YScTa2O8 [P2, No. 3]; SevenNet-l3i5 (machine-learned potential); formation energy -3.2 eV atom⁻¹
HfZrO4 [Pc], -1% biaxial strain in the (001) plane; GGA-PBEsol; calculated lowest direct bandgap 4.157 eV
Pd3HgC [Pm-3m, No. 221]; optB88-vdW; density of states N(E) averaged over approximately EF ± 0.2 eV 0.697 states/eV per atom
HfZrMo4N6 [P3m1, No. 156], biaxially strained by +1.6% in the (0001) plane, cell otherwise fixed; GGA-PBE; calculated electronic band gap 0.0 eV
PbSi2N4 [I-42d, No. 122]; MACE-MPA-0 (machine-learned potential); B0 141 GPa
ordered Sn1.5Si1.5N4 [Pm, No. 6], -1.2% equibiaxial strain in (010); GGA-PBEsol (remark: doubtful); hole effective mass mh* harmonically averaged over directions 2.418 m_e
antifluorite Mg2Sn [Fm-3m], on the lattice of Mg2Pb; vdW-DF-cx (remark: doubtful); density of states N(E) averaged over approximately EF ± 0.2 eV 0.070 states/eV per atom
CsRbSnI6 [F-43m, No. 216]; GGA-PBE (remark: doubtful: the gap is so narrow that the bands may be crossed or inverted); calculated lowest direct bandgap 0.121 eV